Simulation summary

At the MACE-MPA-0 (machine-learned potential) level, intermetallic LaNiSn in P-62m shows a Hill shear modulus of 34.05 GPa, a Young's modulus E in the Hill approximation of 88.30 GPa, an elastic constant C11 of 108.5 GPa, an elastic constant C12 of 45.85 GPa, an elastic constant C13 of 59.94 GPa and an elastic constant C33 of 103.3 GPa.
According to optB88-vdW, K2LaYO4 (potassium lanthanum yttrium oxide) in P2/m (remark: doubtful) has a conduction-band effective mass of 0.74 m0.